Simulation summary

According to DFT-PBEsol, Al$_{4}$AsSb$_{3}$ (#38) (under 1 GPa) (remark: without LO-TO splitting) has a maximum zone-center phonon frequency (no LO-TO splitting) of 354 cm-1.
According to PBEsol+D3(BJ), SrSn$_{2}$As$_{2}$ (#166) (remark: doubtful: it includes the strain energy of another functional's geometry) has a ΔH$_{f}$ of -0.6 eV atom⁻¹.
At the DFT-HSE06 level, Ti$_{4}$S$_{2}$Se$_{5}$Te (#156) shows a N(E) within ~0.4 eV of E$_{F}$ of 0.229 states/eV per atom.
At the DFT (LDA) level, Rb2VCl3F (Immm) (remark: not the ground state) shows a net spin moment of 0.4 μB per atom.
At the DFT-PBEsol level, La$_{2}$Au (#225) (remark: without LO-TO splitting) shows a maximum zone-center phonon frequency (no LO-TO splitting) of 94 cm-1.
According to DFT-PBEsol, K$_{2}$AuCoO$_{4}$ (#6) has a modulus of rigidity (Hill average) of 16.31 GPa, an E$_{Hill}$ of 42.47 GPa, a highest Γ-point phonon frequency of the simulation cell of 663.3 cm-1, a maximum local spin moment of 1.454 μB, a ν (Hill average) of 0.302 and a longitudinal wave speed c$_{L}$ in a polycrystal of 3.576 km/s.
At the DFT-HSE06 level, Mg$_{2}$RuInGa$_{2}$ (#12) shows an isotropic aggregate V$_{S}$ of 2.901 km/s and a Debye temperature Θ$_{D}$ from the average sound velocity of 366.1 K.
At the DFT-r2SCAN level, SrCaS2 (R-3m) shows a V/N of 25 Å^3/atom.